DFT results

Q: What does r2SCAN give for O solutes at the symmetric Σ11 (113)[1-10] tilt boundary in fcc Al (at interstitial sites, 7.56 atoms nm⁻² of solute)?
A: The shortest O–Al interatomic distance is 1.86 Å and the expansion normal to the boundary relative to the clean boundary is 0.38 Å.

Task: estimate the HSE06 result for N on Si's site next to S on Si's site in diamond cubic Si (space group Fd-3m) (charge 0, spin 1/2, about C3v symmetry, nucleus: Si with 4 Si at 2.36 to 2.37 Å, 5.92 Å from the atom with the most spin, mean of 6 alike) (remark: the cell is far too small for this state; sensitive to the k-mesh; the isotropic part lacks core polarization).
Answer: isotropic hyperfine interaction with the ²⁹Si nucleus -16.4 MHz and A_dip(²⁹Si) (A∥ = A_iso + 2A_dip) -0.43 MHz

Task: estimate the HSE06 result for N substituting for O near the interface of Al2O3 on GaN(0001) (a-Al2O3/GaN(0001) (Ga face) interface 1, site in the a-Al2O3 0.8 Å from the interface, 2 Al + 1 Ga neighbours) (remark: one site in one model; shallow levels aren't counted).
Answer: preferred charge state in the p-type limit (Fermi level at the GaN VBM) 1 e and favored charge state under n-type-limit conditions, E_F = E_C of GaN -1 e

Task: estimate the PBEsol result for ordered Mn-for-Ga substitution (1 per 8 Ga sites) in GaAs (space group F-43m, #216) (F-43m Ga7MnAs8 cell, zero net charge, [111] tensile loading, transverse and shear stresses relaxed) (remark: not checked against measurements; earlier instabilities weren't tested).
Answer: ideal tensile strength (ITS, first local maximum in true stress) 12.7 GPa, engineering strain at the peak of the tensile stress–strain curve 17.5 % and ideal tensile strength change (σ_alloy − σ_host)/σ_host -1.0 %

Task: estimate the r2SCAN result for a Ga atom (bonded to 4 O; 3.81 Å from the defect) at an O vacancy with one H 2.2 Å away (charge -1; as H on metal; the missing O was bonded to 2 In and 1 Zn; the metals nearest to the vacant site are Zn at 1.7 Å, In at 2.0 Å, In at 2.4 Å, Zn at 2.9 Å and Ga at 3.5 Å) in amorphous In-Ga-Zn-O (In:Ga:Zn = 2:1:2) (remark: such values missed their lab check; a learned potential made the glass; metals trap two of the electrons, and in HSE06 such forms are almost never as stable as charge +1).
Answer: C_Q(⁷¹Ga) -13.7 MHz and electric-field-gradient (EFG) asymmetry η 0.80

Q: What does LAK on r2SCAN geometries give for a Zn atom (bonded to 5 O at 2.00 to 2.14 Å) in amorphous In-Ga-Zn-O (In:Ga:Zn = 1:2:1) (pristine structure from quench run 6) (remark: such values missed their lab check; a learned potential made the glass)?
A: The ⁶⁷Zn quadrupole coupling constant (C_Q) is 23.0 MHz.

Q: What does HSE06 on r2SCAN geometries give for an In atom (bonded to 6 O; 3.98 Å from the defect) at interstitial H (charge -1; as H on metal; nearest metals Ga at 1.6 Å, Zn at 1.8 Å, In at 2.5 Å, Zn at 2.7 Å and Ga at 3.1 Å) in amorphous In-Ga-Zn-O (In:Ga:Zn = 4:1:1) (remark: such values missed their lab check, which had only other elements; a learned potential made the glass; usually not the lowest form at this charge; includes a lasting rearrangement of the glass)?
A: The C_Q(¹¹⁵In) is 174 MHz.

Task: estimate the RPBE//rev-vdW-DF2 result for Rh(acac)3(ads) → Rh(CH3C(O)CHC(CH2)O)(acac)2(ads) + H(ads) on Zn-precovered Rh(111) (15.9 Zn/nm²) (1.57 nm² cell, acac: acetylacetonate) (remark: it binds differently on the clean surface).
Answer: coverage-induced shift of the transition-state energy from its clean-surface value, both relative to the gas phase 1.49 eV